Computed values

compound; case; functional; remark; result
freestanding ZrO2 membrane with (111) faces and 5 cation layers, derived from the monoclinic P21/c polymorph; with 1 adsorbed HF per face in a 49 Å² surface unit cell; r2SCAN+rVV10; not checked against measurements; "average cation–F bond length for surface F coordinated to 1 cation 1.98 Å; mean q_Bader of surface F bound to 1 cation -0.74 e; mean surface M–(μ_2-O) bond distance 2.02 Å; average q_Bader of surface O bound to 2 cations -1.28 e; mean surface M–(μ_3-O) bond distance 2.15 Å; average q_Bader of surface O bound to 3 cations -1.32 e"
vacuum-separated HfO2 (112) slab containing 8 cation planes and constructed from the tetragonal structure (space group P42/nmc); each surface loses 2 O per 36 Å² cell and gains 2 F per O lost, hkl referred to a 3.6 × 3.6 × 5.2 Å cell; r2SCAN+rVV10; "not checked against measurements; it may have no barrier to the lower form; only metastable"; "mean bond length of F bound to 1 cation (at the face with the lower vacuum level) 1.89 Å; mean Bader charge of F bound to 1 cation (at the face with the lower vacuum level) -0.67 e; mean M–(μ_2-F) bond distance on the face with the lower vacuum energy level 2.14 Å; average net charge from Bader partitioning for fluorine bonded to 2 cations at the surface with the lower vacuum energy level -0.75 e; mean M–(μ_3-O) bond distance on the face with the lower vacuum energy level 2.05 Å; average net charge from Bader partitioning for oxygen bonded to 3 cations at the surface with the lower vacuum energy level -1.29 e"
a free-standing (-101) film of 8 cation layers cut from monoclinic (P21/c) Hf0.5Zr0.5O2; Hf and Zr in alternate planes, with 3 HF taken up on each face per 35 Å² cell; r2SCAN+rVV10; not checked against measurements; "average cation–F bond length for surface F coordinated to 1 cation 2.00 Å; mean q_Bader of surface F bound to 1 cation -0.75 e; mean surface M–(μ_2-F) bond distance 2.13 Å; average q_Bader of surface F bound to 2 cations -0.75 e; mean surface M–(μ_3-O) bond distance 2.10 Å; average q_Bader of surface O bound to 3 cations -1.30 e"